With r2SCAN+rVV10, we obtain for the reaction [C8H17S]* + Mo(CO)6 → [C8H17S]Mo(CO)5* + CO at a full inhibitor layer of 1-octanethiol (bound by OctSH → C8H17S* + ½ H2; 5.6 per nm²) on pristine TiN(100) (supercell area of 1.78 nm²) (remark: not checked against measurements; from a constrained structure, not a true saddle) a saddle-point energy relative to the isolated reactants of 9.23 eV and an activation barrier from the adsorbed state of 9.54 eV. With optB88-vdW//r2SCAN+rVV10, we obtain for the reaction Zr(NMe2)4 → Zr(NMe2)3* + NMe2* (Zr(NMe2)4 = tetrakis(dimethylamido)zirconium) at a full inhibitor layer of aniline (bound by aniline + OH* → C6H6N* + H2O; 2.3 per nm²), less one molecule per cell, on hydroxylated (-111) surface of monoclinic ZrO2, with 4.5 bridging OH groups per nm² (supercell area of 1.33 nm²) (remark: not checked against measurements) a saddle-point energy relative to the isolated reactants of -1.66 eV, an activation barrier from the adsorbed state of 0.41 eV and a transition-state destabilization by the inhibitor (positive if raised), inhibited minus uninhibited surface at their respective best sites of -0.23 eV. With optB88-vdW//r2SCAN+rVV10, we obtain for the reaction MoO2Cl2 → MoO2Cl* + Cl* on a-HfO2 surface covered with fluorine at 6.7 atoms/nm² (supercell area of 1.19 nm²) (remark: r2SCAN+rVV10 missed its lab check on barriers; one patch of a glass that a learned potential made; the slab has a lower form) a saddle-point energy relative to the isolated reactants of -0.03 eV. With rev-vdW-DF2//r2SCAN+rVV10, we obtain for the reaction N-H* + Hf(NMe2)4 → N-Hf(NMe2)3* + HNMe2 (Hf(NMe2)4 = tetrakis(dimethylamido)hafnium) at a full inhibitor layer of octylphosphonic acid (bound by OctPO3H2 + NH2* → PC8H18O3* + NH3; 4.3 per nm²) on amorphous Si3N4 with 4.3×10¹⁴ cm⁻² NH2 and 4.3×10¹⁴ cm⁻² NH (supercell area of 1.16 nm²) (remark: not checked against measurements; from a constrained structure, not a true saddle; its edge-sharing tetrahedra may be unusually reactive; one patch of a glass that a learned potential made; other bonds change too; the slab has a lower form) a saddle-point energy relative to the isolated reactants of 12.20 eV, an activation barrier from the adsorbed state of 12.72 eV and a transition-state destabilization by the inhibitor (positive if raised), inhibited minus uninhibited surface at their respective best sites of 12.83 eV.